DFT results

At the PBEsol level, Sc-doped wurtzite GaN (16.7% of cations replaced), dopants in full columns along [0001] (no applied stress, Ga40Sc8N48 supercell, polarity inversion in 48 f.u. via the lowest-energy unconstrained route found) (remark: not checked against measurements) shows an energy barrier to polarisation reversal, ΔEb of 94.3 meV per formula unit.